Simulation summary

DFT (PBEsol) run on In2ScYN4 (space group P4mm), (110) slab, 4.7 Å film finished: electron affinity (EA) = 3.24 eV
hybrid DFT (HSE06) run on Ga3In2PSb4 (space group R3m), (11-20) slab, 6.5 Å film finished: electron affinity (EA) = 4.39 eV
hybrid DFT (HSE06) run on IrPbNaH6 (space group F-43m), (110) slab, 5.2 Å film finished: electron affinity (EA) = 2.35 eV
hybrid DFT (HSE06) run on ScYN2 (space group I4_1/amd), (001) slab, 7.0 Å film finished: electron affinity (EA) = 2.41 eV
hybrid DFT (HSE06) run on CoO8Cl2, sulfur substituting for chlorine (S_Cl) in a sheet, 1 in 6 (remark: doubtful) finished: electron affinity (EA) = 8.26 eV
DFT (PBEsol) run on Ca2GeS4 (space group Fddd), (001) slab, 11.3 Å film finished: electron affinity (EA) = 4.07 eV
r²SCAN+D4 run on CdHg4Se2Te3 (space group I-4m2), (100) surface, 6.8 Å film finished: electron affinity (EA) = 4.48 eV
HISS run on ZnTe (space group R-3m), sheet, 3 layers finished: electron affinity (EA) = 3.70 eV; vs experimental value: ZnTe (cubic, F-43m): electron affinity 3.5 eV
HISS+SOC run on MgCdZn3Te5 (space group Cm), (010) surface, 8.8 Å film finished: electron affinity (EA) = 3.12 eV
DFT (LDA) run on BaS3 (space group Aea2), (100) slab, 6.8 Å film finished: electron affinity (EA) = 3.62 eV
DFT (PBEsol) run on Zn2CdTe3 (space group Cmc2_1), (100) slab, 6.6 Å film finished: electron affinity (EA) = 3.51 eV
hybrid DFT (HSE06) run on ordered GeSe0.25Te0.75 (space group P2/c), (010) slab, 16.5 Å film finished: electron affinity (EA) = 3.92 eV
r²SCAN+D3(BJ) run on AsSBr (space group P2_1/m), sheet, 1 layer finished: electron affinity (EA) = 4.73 eV
rVV10 run on Bi2PoSe2 (space group R3m), sheet, 2 layers (remark: doubtful) finished: electron affinity (EA) = 5.85 eV
rev-vdW-DF2 run on HgSnS2 (space group P-3m1), (11-20) slab, 3.6 Å film finished: electron affinity (EA) = 3.97 eV
hybrid DFT (HSE06) run on HgAsP (space group P3m1), (11-20) surface, 5.2 Å film (remark: doubtful: this k-mesh is coarse for a metal) finished: electron affinity (EA) = 3.64 eV